Calculations on IPZn$_{2}$ in I-42d, #122 with r2SCAN yield a shear modulus G of 21 GPa and a tensile modulus of 54 GPa. With r2SCAN, we obtain for AcFe9Si4 in I4/mcm a shear modulus G of 66 GPa and a tensile modulus of 166 GPa.